Simulation summary

When MgSnSi$_{2}$O$_{6}$ (space group R$\bar{3}$, No. 148) is calculated with MACE-MPA-0 (machine-learned potential) (remark: doubtful: it includes the strain energy of another functional's geometry), the formation energy is -2.4 eV per atom.

We ran hybrid DFT (HSE06) on RbKSnCl$_{6}$ (space group I$\bar{4}$, No. 82) and found that its formation energy is -1.6 eV per atom.

We ran BLYP on Zn2CdHg4STe6 (space group Cm) (remark: doubtful: it includes the strain energy of another functional's geometry) and found that its formation energy is -0.3 eV per atom.

We ran DFT (r2SCAN) on RbMg$_{2}$Zn$_{2}$Bi$_{3}$ (space group R$\bar{3}$m, No. 166) and found that its formation energy is -0.3 eV per atom.

When NbRhCu2Ni2 (space group Imm2) is calculated with PET-OMat-S (machine-learned potential), the formation energy is -0.2 eV per atom.

We ran DFT (LDA) on Cd$_{3}$Hg$_{2}$ZnTe$_{6}$ (space group Cm, No. 8) (remark: doubtful: it includes the strain energy of another functional's geometry) and found that its formation energy is -0.2 eV per atom.

When ordered YSi$_{0.5}$Ge$_{0.5}$ (space group Amm2, No. 38) is calculated with MS1, the formation energy is -0.9 eV per atom.

When BaYCu$_{2}$Pb$_{2}$ (space group P$\bar{3}$m1, No. 164) is calculated with DFT (PBEsol), the formation energy is -0.4 eV per atom.

We ran PBEsol+D3(BJ) on Cu$_{3}$ClI$_{2}$ (space group Imm2, No. 44) and found that its formation energy is -0.3 eV per atom.

We ran DFT (r2SCAN) on EuHg (space group R-3m) and found that its formation energy is -0.5 eV per atom.

We ran PET-MAD-S 1.6 (machine-learned potential) on NbSn2 (space group Fddd) and found that its formation energy is -0.1 eV per atom.

When SnPb$_{4}$Se$_{5}$ (space group R$\bar{3}$m, No. 166) is calculated with OFR2 (remark: doubtful: it includes the strain energy of another functional's geometry), the formation energy is -0.6 eV per atom.

When Pb$_{4}$GeSe$_{5}$ (space group I4, No. 79) is calculated with DFT (PBEsol), the formation energy is -0.5 eV per atom.

When ordered Ba$_{0.5}$Ca$_{0.5}$Mg$_{2}$As$_{2}$ (space group Cmmm, No. 65) is calculated with DFT (PBEsol), the formation energy is -0.8 eV per atom.

When Ti$_{3}$FeO$_{6}$ (space group Cmc2$_{1}$, No. 36) is calculated with DFT (r2SCAN), the formation energy is -2.8 eV per atom.

We ran AM05 on LiAlW$_{2}$O$_{8}$ (space group P$\bar{3}$m1, No. 164) and found that its formation energy is -2.3 eV per atom.

We ran BEEF-vdW on LiSmAg$_{2}$P$_{2}$ (space group P$\bar{3}$m1, No. 164) (remark: doubtful: it includes the strain energy of another functional's geometry) and found that its formation energy is -0.5 eV per atom.

We ran DFT (PBEsol) on ReMoO$_{6}$ (space group P4/mmm, No. 123) and found that its formation energy is -1.8 eV per atom.

We ran rVV10 on UAg$_{2}$Si$_{2}$ (space group P4/nmm, No. 129) (remark: doubtful: it includes the strain energy of another functional's geometry) and found that its formation energy is 0.1 eV per atom.

We ran hybrid DFT (HSE06) on TaAu$_{3}$ (space group Fm$\bar{3}$m, No. 225) and found that its formation energy is 0.0 eV per atom.

We ran HSE06+D3(BJ) on TiPt2Se6 (space group C2/m) (remark: doubtful: it includes the strain energy of another functional's geometry) and found that its formation energy is -0.7 eV per atom.

When Fr3RbAu4 (space group Pmmm) is calculated with PET-MAD-S 1.6 (machine-learned potential), the formation energy is -0.2 eV per atom.

We ran SOGGA on Hf$_{4}$Si$_{2}$CP (space group P$\bar{3}$m1, No. 164) and found that its formation energy is -0.9 eV per atom.

We ran DFT (LDA) on Ba$_{3}$CoC$_{4}$ (space group C2/m, No. 12) and found that its formation energy is 0.0 eV per atom.

We ran r2SCAN+rVV10 on W$_{4}$Fe (space group I4/m, No. 87) (remark: doubtful: it includes the strain energy of another functional's geometry) and found that its formation energy is 0.2 eV per atom.

When Ag$_{3}$BiSe$_{4}$ (space group I$\bar{4}$2m, No. 121) is calculated with hybrid DFT (HSE06) (remark: doubtful: it includes the strain energy of another functional's geometry), the formation energy is -0.1 eV per atom.

We ran DFT (PBEsol) on MnFe$_{8}$Pt$_{3}$Pd$_{4}$ (space group P4mm, No. 99) and found that its formation energy is 0.0 eV per atom.

We ran r2SCAN+rVV10 on Ge$_{3}$Bi$_{2}$Te$_{6}$ (space group R$\bar{3}$m, No. 166) and found that its formation energy is -0.1 eV per atom. In experiments on Ge3Bi2Te6 (R-3m), the formation enthalpy is -234 kJ/mol, or -0.22 eV/atom.

We ran DFT (LDA) on Cd$_{5}$ZnSe$_{5}$Te (space group Pmm2, No. 25) and found that its formation energy is -0.5 eV per atom.

When RhSn$_{2}$ (space group Fddd, No. 70) is calculated with DFT (PBEsol), the formation energy is -0.4 eV per atom.

We ran DFT (LDA) on ordered Cs$_{1.5}$Rb$_{0.5}$O (space group P$\bar{4}$m2, No. 115) and found that its formation energy is -1.1 eV per atom.

We ran PET-OMAD-S (machine-learned potential) on ZnSc$_{2}$SnN$_{4}$ (space group Pm, No. 6) and found that its formation energy is -0.9 eV per atom.